Calculated properties

crystal, space group, functional, result
FeNaK3Cl6, No. 15, r2SCAN+U+rVV10, mean atoms-in-molecules (AIM) basin volume for K 20.5 Å^3; mean atoms-in-molecules (AIM) basin volume for Na 9.4 Å^3; mean atoms-in-molecules (AIM) basin volume for Fe 10.9 Å^3; mean atoms-in-molecules (AIM) basin volume for Cl 32.3 Å^3
MnZrGe, No. 62, r2SCAN, mean atoms-in-molecules (AIM) basin volume for Zr 15.3 Å^3; mean atoms-in-molecules (AIM) basin volume for Mn 14.4 Å^3; mean atoms-in-molecules (AIM) basin volume for Ge 21.5 Å^3
Rh2Y7Te2, No. 44, r2SCAN, mean atoms-in-molecules (AIM) basin volume for Y 20.0 Å^3; mean atoms-in-molecules (AIM) basin volume for Rh 38.9 Å^3; mean atoms-in-molecules (AIM) basin volume for Te 39.9 Å^3
Ag3RuI2Cl6, C2/m, r2SCAN+rVV10, mean atoms-in-molecules (AIM) basin volume for Ag 19.6 Å^3; mean atoms-in-molecules (AIM) basin volume for Ru 12.6 Å^3; mean atoms-in-molecules (AIM) basin volume for I 38.0 Å^3; mean atoms-in-molecules (AIM) basin volume for Cl 25.5 Å^3